monoclinic PdNb$_{2}$S$_{4}$Se$_{2}$ (C2/m), free-standing 2D crystal, 2-layer stack
functional: r2SCAN+D3(BJ)
density of states within about 0.2 eV of the Fermi energy: 0.165 states/eV per atom

tetragonal TiNb$_{2}$TaC$_{4}$ (P4/mmm)
functional: MACE-MPA-0 (machine-learned potential)
elastic constant C$_{44}$: 171.7 GPa
Poisson's ratio (Voigt–Reuss–Hill average): 0.242

cubic BaInO$_{3}$ (Pm-3m), cadmium substituting for indium (Cd$_{In}$), 1-in-7 replacement
functional: r2SCAN
density of states within about 0.4 eV of the Fermi energy: 0.820 states/eV per atom

tetragonal AgInSiSe$_{4}$ (I-4), hafnium substituting for indium (Hf$_{In}$), 1-in-5 replacement
functional: r2SCAN
M$_{tot}$ per cell: 1 Bohr magnetons
largest atomic spin magnetic moment: 0.430 Bohr magnetons

RbLiSnCl6 (P312)
functional: r2SCAN+D3(BJ)
electron effective mass m*: 1.08 mₑ

rhombohedral ScIn$_{3}$GaN$_{5}$ (R3m), (11-20) face, d$_{slab}$ = 6.9 Å
functional: HSE06
ionization energy: 5.43 eV

cubic Mn$_{2}$CoZn (F-43m)
functional: LDA
remark: doubtful: it includes the strain energy of another functional's geometry
E$_{form}$: 0.16 eV per atom

rhombohedral In$_{4}$AlN$_{3}$P$_{2}$ (R3m), (11-20) face, d$_{slab}$ = 7.3 Å
functional: r2SCAN
average nearest-neighbor distance: 2.153 angstrom
film thickness (nucleus to nucleus): 7.031 angstrom
min. internuclear distance: 1.806 angstrom

tetragonal HfRhNiZn (I-4m2), (100) face, d$_{slab}$ = 4.0 Å
functional: r2SCAN+rVV10
theoretical electronic band gap: 0.00 eV

monoclinic PtAu$_{3}$In$_{2}$ (C2/m), (100) face, d$_{slab}$ = 12.7 Å
functional: r2SCAN
surface energy γ: 0.92 J/m²

orthorhombic Cd$_{4}$ZnSe$_{2}$Te$_{3}$ (Imm2)
functional: BEEF-vdW
direction-averaged hole mass m$_{h}$ (harmonic mean): 0.182 mₑ

cubic Fe$_{2}$AlSi (Pm-3m), neutral vacancy on the silicon sublattice (V$_{Si}$) (site 2 of 2), 32-atom cell, μ$_{i}$ = μ$_{i}$(pure element)
functional: r2SCAN
energy of formation: 2.82 eV

triclinic K$_{2}$MnHgCl$_{6}$ (P-1), (110) face, d$_{slab}$ = 3.6 Å
functional: PBEsol+DMFT
remark: not the ground state; doubtful: the cells may differ in a second way, such as a distortion that only some of them made, so their differences needn't come from the stated change
theoretical electronic band gap: 2.46 eV

HgZnTe2 (I-42d)
functional: r2SCAN
V/N: 31.6 Å³/atom

triclinic Ta$_{10}$Nb$_{3}$ (P-1), (010) face, d$_{slab}$ = 5.4 Å
functional: SG4
density of states within about 0.2 eV of the Fermi energy: 1.589 states/eV per atom

Ti3Te (Pm-3n), neutral Ti-on-Te antisite, 32-atom cell, Ti-rich
functional: PBEsol
energy of formation: 0.01 eV